Simulation summary

DFT (PBEsol) predicts that cubic caesium bromide (CsBr) (space group Pm-3m) (at the lattice parameters of TlBr) has a calculated band gap of 4.1 eV. Experimentally, unstrained CsBr (CsCl type, Pm-3m) has a band gap of 7.3 eV (mostly low-temperature values).
DFT (PBEsol) predicts that Ca2WInO6 (space group Fm-3m) has a formation enthalpy of -2.3 eV per atom.
DFT (r2SCAN) predicts that trigonal Al3B5N5As3 (space group P3m1) (remark: doubtful: the result may have an error that comes from the set-up or the analysis) has a mean first-shell distance at the N site of 1.770 Å.
BEEF-vdW gives tetragonal TaPt2Ni (space group I4/mmm) an average DOS within approximately ±0.2 eV of the Fermi level of 0.441 states/eV per atom and a mean magnitude of the group velocity on the Fermi surface of 4.584 10⁵ m/s.
PBEsol+DMFT gives tetragonal SrCrO2 (space group P4/mmm) ((100) plane strained biaxially by +1%) a calculated band gap of 2.1 eV.
DFT (r2SCAN) predicts that cubic CdScPdNi (space group P-43m) has an average DOS within approximately ±0.4 eV of the Fermi level of 0.545 states/eV per atom and an energy difference ΔE with respect to the F-43m ordered configuration of 18.31 meV atom⁻¹.
GFN1-xTB (tight binding) gives monoclinic Mo3SSe5 (space group Cm) ((001) plane strained biaxially by -0.75%) (remark: doubtful) an average electron effective mass of 0.85 m_0.
DFT (r2SCAN) gives monoclinic In2ZnSiO4 (space group C2/m) ((001) plane strained biaxially by +4.5%) a volume per atom of 13 Å3/atom.
DFT (PBEsol) predicts that monoclinic Ni3AgPb2Bi (space group Cm) (at the lattice parameters of Ni3AgSn2Bi) has an average DOS within approximately ±0.2 eV of the Fermi level of 0.530 states/eV per atom.
hybrid DFT (HSE06) gives tetragonal Ta5VCr2 (space group I4/mmm) ((110) plane strained biaxially by +4.5%) a calculated band gap of 0.0 eV.
DFT (r2SCAN) gives tetragonal calcium titanium trioxide (space group I4/mcm) (-2.25% axial strain along [001] at fixed cross-section) a direction-averaged hole mass mh (harmonic mean) of 1.905 m_0, a ΔE vs. the undeformed cell of 7.985 meV atom⁻¹ and a longitudinal stress in uniaxial tension (+) or compression (−) of -9.950 GPa.
v2-sregTM gives Fe3Zn (space group Fm-3m) a calculated band gap of 0.0 eV.
MACE-MPA-0 (machine-learned potential) predicts that rhombohedral Ga7P3As4 (space group R3m) has a polycrystalline shear modulus in the Voigt-Reuss-Hill approximation of 38.79 GPa, a Young's modulus (Voigt–Reuss–Hill average) of 98.85 GPa, a c11 of 130.7 GPa, a c12 of 47.72 GPa, a c13 of 40.10 GPa and a c33 of 139.1 GPa.
PBEsol+D3(BJ) gives trigonal In3PAsSb (space group P3m1) a calculated band gap of 0.0 eV.
r2SCAN+rVV10 gives hexagonal FeN3O3Br (space group P6_3mc) a volume per atom of 17 Å3/atom.
rev-vdW-DF2 gives trigonal TiMoS2Te2 (space group P3m1) a calculated band gap of 0.0 eV.
HSEsol predicts that tetragonal CdZnTe2 (space group P-4m2) (+2% [110] uniaxial strain) has a calculated band gap of 1.5 eV.
DFT (r2SCAN) predicts that monoclinic Na4IrS4 (space group C2/m) (remark: not the ground state; without LO-TO splitting) has a highest phonon wavenumber at q = 0 (without LO–TO splitting) of 391 cm^-1.
BLYP gives rhombohedral PtAu2AgIn2 (space group R3m) (at 6 GPa) an average DOS within approximately ±0.2 eV of the Fermi level of 0.366 states/eV per atom.
DFT (r2SCAN) predicts that rhombohedral NbW2Mo3Co7 (space group R3m) ((0001) plane strained biaxially by -3.6%, remaining dimensions unchanged) has an average DOS within approximately ±0.4 eV of the Fermi level of 1.028 states/eV per atom, a spin polarization near EF of -16.94 %, a largest local magnetic moment (spin contribution) of 1.508 μ_B, a ΔE vs. the undeformed cell of 63.48 meV atom⁻¹ and a mean in-plane stress σ∥ (positive = tensile) of -22.13 GPa.
DFT (PBEsol) predicts that monoclinic Ru2Nb2C3 (space group C2/m) has an average DOS within approximately ±0.2 eV of the Fermi level of 0.365 states/eV per atom.
EAM (force field) gives monoclinic Co3Cu2Ni (space group C2/m) a bulk elastic modulus of 160 GPa.
DFT-LDA gives BaRu2SiP (space group I4mm) (-3% uniaxial strain along [001]) a volume per atom of 18 Å3/atom.
DFT (r2SCAN) gives SC16 gallium monoarsenide ((001) plane strained biaxially by +1.6%) a calculated band gap of 0.0 eV. Experimentally, unstrained GaAs (F-43m) has a band gap of 1.4 eV (300 K).
MACE-MPA-0 (machine-learned potential) predicts that hexagonal Ni3In2Bi (space group P6/mmm) (P6/mmm-type order, 33% pairs of dissimilar atoms) has a polycrystalline shear modulus in the Voigt-Reuss-Hill approximation of 33.91 GPa, a Young's modulus (Voigt–Reuss–Hill average) of 89.22 GPa, a Γ-point frequency of the computational cell's topmost phonon branch of 212.5 cm^-1, a Poisson's ratio (Voigt–Reuss–Hill average) of 0.316, a vL (polycrystal) of 3.702 km/s and a shear sound speed (polycrystalline) of 1.922 km/s.
DFT (r2SCAN) predicts that monoclinic Co3Ir2Si5 (space group C2/m) has a volume per atom of 12 Å3/atom.
DFT (r2SCAN) gives trigonal UBi2O6 (space group P-3m1) ((0001) plane strained biaxially by +3%) a static εr of 51.
DFT (r2SCAN) predicts that rhombohedral CdInAsTe (space group R3m) has a frequency of the lowest Γ-point optical mode (negative values denote imaginary frequencies) of 34.71 cm^-1.
MACE-MPA-0 (machine-learned potential) gives cubic Nb4Mn4Ni4Zn3Ga (space group P-43m) a vL (polycrystal) of 5.117 km/s, a shear sound speed (polycrystalline) of 2.395 km/s and a ΘD (elastic) of 334.8 K.
DFT (PBEsol) predicts that tetragonal ZnAt2 (space group I-42d) has a bulk elastic modulus of 10 GPa.
DFT (r2SCAN) predicts that monoclinic La4N2O3 (space group C2/m) ((001) plane strained biaxially by +2.4%, remaining dimensions unchanged) has a ΔE vs. the undeformed cell of 12.87 meV atom⁻¹ and a mean in-plane stress σ∥ (positive = tensile) of 4.412 GPa.
BLYP gives rhombohedral Mg2Hg3Zn2S7 (space group R3m) an average electron effective mass of 0.12 m_0.